HfCo2 (Fd-3m) by DFT-LDA => lowest optical-branch frequency at the BZ center (negative for an imaginary mode) 105.2 cm-1
AuIn$_2$Sn$_2$ (Aea2) by GGA-PBE (remark: doubtful) => N(E) within ~0.2 eV of E$_F$ 0.421 states/eV per atom
Mg2SnSiN4 (I-4), +0.8% uniaxial strain along [001] by GGA-PBE => lowest optical-branch frequency at the BZ center (negative for an imaginary mode) 222.7 cm-1, relative permittivity ε$_r$ (electronic contribution, averaged over directions) 5.303, directionally averaged long-wavelength refractive index 2.303, n$_e$ − n$_o$ 0.094
hexagonal Ge$_2$Sb$_2$Te$_5$, -2% strain applied along the [11$\bar{2}$0] axis by HSE06@PBE => calculated VBM–CBM gap 0.34 eV [measured: unstrained Ge2Sb2Te5 (hexagonal, P-3m1): optical gap = 0.5 eV]
ordered In$_{0.5}$Ga$_{0.5}$Te, ultrathin sheet by WC (remark: doubtful) => direction-averaged hole mass m$_h$ (harmonic mean) 0.236 m0
SrYIr4C4 (F222), at 6 GPa by PET-MAD-S 1.6 (machine-learned potential) => atomic volume 13.9 Å3/atom
TiMoN$_2$ (P$\bar{6}$m2) by GGA-PBEsol => N(E) within ~0.2 eV of E$_F$ 0.343 states/eV per atom, ⟨v$_F$⟩ 2.081 10⁵ m/s, Voigt–Reuss–Hill shear modulus 227.3 GPa, modulus of elasticity (Hill average) 554.9 GPa, elastic stiffness coefficient c$_{11}$ 614.2 GPa, elastic stiffness coefficient c$_{12}$ 205.2 GPa
ordered Hg$_{0.5}$Cd$_{0.5}$Se (P3m1), at 1 gigapascals by PBE+SOC => calculated VBM–CBM gap 0.00 eV
SbAlSe$_2$Te (R3m) by PET-OMAD-S+D3(BJ) (machine-learned potential) => B$_0$ 49 GPa
YGa$_2$BN$_4$ (Pm) by PET-OMAD-S (machine-learned potential) (remark: without LO-TO splitting) => ω$_{max}$(Γ) 1009 cm-1
Fe$_2$CoPt$_3$Ni$_2$ (Pmm2) by GGA-PBEsol (remark: doubtful) => ΔE$_f$ -0.15 eV atom⁻¹
GeSb$_2$Se$_2$Te$_2$, ultrathin sheet, both in-plane lattice constants changed by +2.4% by GLLB-SC => average electron effective mass 0.14 m0